Formula  Symmetry  Case  Method  Remark  Result
β-Si3N4(0001) surface terminated with 6.0 NH2 and 6.0 NH per nm²  -  band of the scissor of NH2 bonded to Si (2 modes per cell) at the reacting site after the step N-H* + Mo(NtBu)2(NMe2)2 → N-Mo(NtBu)2(NMe2)* + HNMe2, cell area 1.5 nm²  DFT-PBEsol  such values missed their lab check in r2SCAN+rVV10; the product may have lower forms  harmonic vibrational frequency (intensity-weighted average) 1442 cm⁻¹
Cu(110) with no preadsorbed species  -  band of the rock of CH3 bonded to N (the highest in wavenumber of 4 such; one mode per cell) at the reacting site after the step SiMe3(NMe2) → SiMe3* + NMe2*, cell area 1.1 nm²  r2SCAN+rVV10  such values missed their lab check in r2SCAN+rVV10; the product may have lower forms  wave number (harmonic) 1224 cm⁻¹
Mo(110) with no preadsorbed species  -  band of the Si-C stretch of CH3 bonded to Si (one mode per cell) at the reacting site after the step SiMe3(NMe2) → SiMe3* + NMe2*, cell area 1.1 nm²  rev-vdW-DF2  such values missed their lab check in r2SCAN+rVV10; the product may have lower forms  wave number (harmonic) 639 cm⁻¹
α-cristobalite SiO2(101) surface with 4.9 single silanol groups per nm²  -  band of the Hf-O stretch of OH bonded to Hf (mixed with the motion of the slab's own bonds; one mode per cell) at the reacting site after the step O-HfBr3* + H2O → O-HfBr2(OH)* + HBr (earlier: HfBr4 binds at O-H and loses Br as HBr), cell area 1.6 nm²  DFT-PBEsol  such values missed their lab check in r2SCAN+rVV10; the product may have lower forms; less sure, as it couples to atoms that were held  wave number (harmonic) 751 cm⁻¹
Ru(0001) with no preadsorbed species  -  band of the umbrella of CH3 bonded to Ru and Si (2 modes per cell) at the reacting site before the step SiMe3* → SiMe2* + Me* (earlier: SiMe3(NMe2) dissociates at its bond to NMe2), cell area 1.0 nm²  r2SCAN+rVV10  such values missed their lab check in r2SCAN+rVV10  harmonic vibrational frequency (intensity-weighted average) 1301 cm⁻¹; vibrational wavenumber in the harmonic approximation with hydrogen exchanged for deuterium 987 cm⁻¹
wurtzite gallium nitride  P6_3mc  phosphorus-fluorine pair (P_N–F_i), charge +3, C1 symmetry, local vibrational mode: the highest of 5, mainly a stretch of N-P  HSE06 at r2SCAN's lattice  the structure may be metastable in r2SCAN  wave number within the harmonic approximation 869 cm⁻¹
clean, 2×1-reconstructed (001) face of silicon  -  band of the antisymmetric Si-Cl stretch of Cl bonded to Si (one mode per cell) at the reacting site after the step SiCl2(g) → SiCl2* (at neighbouring atoms of two dimers in one row (bare Ge and bare Ge)), cell area 2.4 nm²  rev-vdW-DF2  the product may have lower forms  wave number (harmonic) 523 cm⁻¹
corundum (aluminum oxide)  -  silicon-silicon pair (SiAl–SiAl), charge -2, C3 symmetry, local vibrational mode: the 2nd highest of 2  PBEsol at r2SCAN's lattice  its lab check passed, but had no case like this; may lie within the host's longitudinal optical band  wave number within the harmonic approximation 898 cm⁻¹